Simulation summary

Formula; Space group; System; Theory; Remark; Result; expt.
GeC3; P-4m2; -; GGA-PBE; -; calculated bandgap 1.34 eV; -
orthorhombic CdNa4S4Zn(0 0 1) slab; I222, no. 23; 10.9 Å thick layer; GGA-PBEsol; -; electron affinity 2.70 eV; -
Hf2ZrS6; -; neutral Zr vacancy in a sheet, 36-atom cell, from the pure elements; GGA-PBEsol; -; formation energy E_f 7.32 eV; -
monoclinic BiSe4Ta; P2/m, no. 10; -; LDA; -; density of states within about 0.2 eV of the Fermi energy 0.178 states/eV per atom; -
CaZrO3; P3m1; (11-20) surface, 7.1 Å film; LAK; -; calculated bandgap 3.87 eV; -
Cd5ZnSeTe5; P3m1; As substituting for Te (site 4 of 5), 1 in 15; AM05; doubtful: it includes the strain energy of another functional's geometry; substitution energy E_sub 1.34 eV; -
trigonal tin dioxide(0001) slab; P3221, no. 154; 10.4 Å thick layer; HSE; -; calculated smallest direct gap 3.322 eV; SnO2 (P42/mnm): band gap = 3.7 eV (n-type)
monoclinic As2Nb3P4Ta3; Cm, no. 8; -; LDA; doubtful: it includes the strain energy of another functional's geometry; enthalpy of formation -0.96 eV/atom; -
trigonal C3HfNbTi; P3m1, no. 156; -; GGA-PBEsol; -; density of states within about 0.4 eV of the Fermi energy 0.265 states/eV per atom; -
HfTiZr2O8; C222; -; vdW-DF2; -; alloy formation enthalpy from the I-4m2 parent compounds HfZrO4 and TiZrO4 3.491 meV atom⁻¹; -
trigonal Cd2ClP(11-20) slab; P3m1, no. 156; 6.5 Å thick layer; GGA-PBE; doubtful: it includes the strain energy of another functional's geometry; surface energy 0.22 J/m^2; -
zinc-blende gallium arsenide(1 1 0) slab; -; 16.0 Å thick layer; PBE+D3(BJ); -; electron affinity 4.01 eV; electron affinity = 4.07 eV (single crystal, (110) face, photoelectric threshold minus gap)
orthorhombic GePd2Si; Pmn21, no. 31; indium-on-germanium substitution, 25% In doping; r²SCAN; -; density of states within about 0.4 eV of the Fermi energy 0.252 states/eV per atom; -
orthorhombic O4Sn3Zn; Pmm2, no. 25; -; r2SCAN+D3(BJ); doubtful: it includes the strain energy of another functional's geometry; enthalpy of formation -1.38 eV/atom; -
monoclinic CdPb4S4Se; Cm, no. 8; -; GGA-PBEsol; -; "cell length a 13.70 angstrom; cell length b 4.143 angstrom; length of lattice vector c 10.12 angstrom; conventional unit-cell parameter β 119.6 °"; -
HfS12Zr3; -; nanosheet; GGA-PBE; -; electron affinity 4.88 eV; -
tetragonal CdO4Zn3; P-4m2, no. 115; neutral cadmium self-interstitial, pure-element reservoirs, 32-atom supercell; PET-OMAD-S (machine-learned potential); -; formation energy E_f 3.52 eV; -
w-aluminum nitride(10-10) slab; -; 16.3 Å thick layer; HSE06@PBE; -; IP 6.56 eV; AlN (P63mc): ionisation energy = 9.5 eV (air-exposed epitaxial film, unchanged after sputter and anneal, synchrotron ARUPS)
YInN2; P4/mmm; -; PET-OMat-S (machine-learned potential); -; volume per atom 14.0 A^3/atom; -
PbCdTe2; R-3m; -; r²SCAN; -; density of states within about 0.4 eV of the Fermi energy 0.093 states/eV per atom; -
L11 CuNi; -; neutral interstitial boron atom, 32-atom supercell, Cu-rich conditions; GGA-PBEsol; -; formation energy E_f 0.43 eV; -
Al2PSb; R3m; (11-20) surface, 4.1 Å film; GGA-PBE; -; calculated smallest direct gap 1.930 eV; -
monoclinic Sb4SeTe5; C2/m, no. 12; nanosheet, N = 2 layers; rev-vdW-DF2; -; electron affinity 4.66 eV; -
monoclinic Ag3Hg3ScZr; Pm, no. 6; -; GGA-PBEsol; -; volume per atom 19.2 A^3/atom; -
orthorhombic O4TiV; Cmmm, no. 65; neutral oxygen monovacancy (next to 1 Ti and 2 V), pure-element reservoirs, 24-atom supercell; AM05; doubtful: it includes the strain energy of another functional's geometry; formation energy E_f 3.51 eV; -
tetragonal Au3Cu; P4/mmm, no. 123; iron-on-copper substitution, substitution level 1/8; PET-OMat-S (machine-learned potential); -; substitution energy E_sub 0.65 eV; -
monoclinic Co2FePd5; Pm, no. 6; -; GGA-PBEsol; -; volume per atom 13.3 A^3/atom; -
zinc-blende indium antimonide; -; cadmium-on-indium substitution, substitution level 1/16; r²SCAN; -; substitution energy E_sub 0.49 eV; -
monoclinic AlAs4Ga3InP; Cm, no. 8; -; PET-OMat-S (machine-learned potential); -; "speed of sound (longitudinal, polycrystalline) 4.812 km s⁻¹; isotropic aggregate VS 2.770 km s⁻¹; Debye temperature (elastic) 316.7 K"; -
trigonal AgIn3Ni(11-20) slab; P3m1, no. 156; 9.3 Å thick layer; MACE-MPA-0 (machine-learned potential); -; surface energy 0.56 J/m^2; -
HfZnZr; -; thin (110)-oriented layer, ≈9-Å-thick layer; GGA-PBEsol; -; workfunction 4.18 eV; -
CdMnCl4; C2/m; sheet, 1 layer; rev-vdW-DF2; -; cleavage energy 0.20 J/m^2; -